DFT results

The reaction HfCp2Cl2 → Hf(C5H5)2Cl* + Cl* (HfCp2Cl2 = dichlorobis(cyclopentadienyl)hafnium) at a full inhibitor layer of (dimethylamino)trimethylsilane (bound by SiMe3(NMe2) → SiC5H14N* + ½ H2; 1.9 per nm²) on bare ruthenium(0001) (1.57 nm² supercell) was studied in optB88-vdW//r²SCAN+rVV10 (remark: not checked against measurements; a product has no bond to the surface, and might desorb; other bonds change too; the inhibitors move aside, over an unknown barrier), where its reaction energy from the separated reactants to the adsorbed products equals -0.15 eV.

An In atom (neighbours O at 2.04, 2.14, 2.17 and 2.51 Å; H at 1.72 Å; nearest metal Zn at 3.09 Å; 1.72 Å from the defect) at an O vacancy holding one H (charge -1; as H on metal; the missing O was bonded to 2 In and 1 Zn; nearest metals In at 1.9 Å, Zn at 2.2 Å, In at 2.2 Å, Ga at 3.3 Å and Ga at 3.6 Å) in non-crystalline InGaZnO4 was studied in r2SCAN meta-GGA (remark: such values missed their lab check, which had only other elements; a learned potential made the glass; it may ionize in a larger cell; metals trap two of the electrons, and in HSE06 such forms are almost never as stable as charge +1; includes a lasting rearrangement of the glass), where its indium-115 quadrupolar coupling C_Q equals -342 MHz and its electric field gradient asymmetry parameter equals 0.70.

the substitution of I⁻ for H2O in [Cu(H2O)4]⁺ to form [CuI(H2O)3] in aqueous solution was studied in r²SCAN-D4/SMD//B3LYP-D4 with no outer waters (remark: the same calculation in ωB97M-V/SMD missed its lab check; the method's mean absolute error on like measurements is 8.8 log units), where its log stability constant (log₁₀ K) at 25 °C equals 10.7.

The band of the O-H stretch of OH bonded to two Al (one mode per cell) at the reacting site after the step O-H* + SiH3(NSi2H6) → O-SiH3* + disilazane on hydroxylated α-Al2O3(0001), with 15.3 bridging OH per nm² (1.4 nm² cell) was studied in DFT (PBEsol) (remark: such values missed their lab check in r2SCAN+rVV10; the product may have lower forms), where its harm. freq. equals 3607 1/cm.

interstitial O in a stack of amorphous HfO2 between TaN(001) electrodes (3.3 Å inside the electrode from interface 1, 8.0×10¹³ per cm²) was studied in DFT (PBEsol) (remark: one site in one model), where its Bader partial charge of O equals -1.23 e.

Within HSE06 hybrid DFT, an In–Ga defect pair (InSi–GaSi) in diamond cubic silicon (charge -1, spin 1/2, about C3v symmetry, nucleus: Si with 4 Si at 2.35 to 2.36 Å, 5.78 Å from the atom with the most spin, mean of 3 alike) (remark: the isotropic part lacks core polarization) is found to have an isotropic ²⁹Si hyperfine parameter A_iso of -11.6 MHz and a ²⁹Si anisotropic hyperfine parameter b (with A∥ = a + 2b) of -1.85 MHz.

Within RPA+rSE@PBEsol//r²SCAN+rVV10, AlMe2Cl adsorbed on bare rutile TiO2(110) (adsorbed as the whole molecule, 0.87 per square nanometre) (remark: not checked against measurements; depends on the slab's thickness; counts from the monomer, though the vapour can be largely dimers) is found to have an E_ads (negative for stable adsorption) of -2.31 eV.

Within ωB97X-D3(BJ), gaseous ZnH(hmds)⁻ (doublet, anion of: (bis(trimethylsilyl)amido)hydridozinc) (remark: the ion is at best metastable) is found to have a zero-point energy EZP of 6.350 eV.